We ran TASK on an oxygen vacancy close to the interface between amorphous SiO₂ and (-201) β-Ga₂O₃ (d = 4.2 Å from interface 2 into a-SiO₂, local coordination 2 × Si) (remark: one site in one model; shallow levels aren't counted) and found that its most stable charge state q with Fermi level at the valence-band maximum of β-Ga₂O₃ is 2 e and its stable charge with the Fermi level at the CBM of β-Ga₂O₃ is 0.00 e.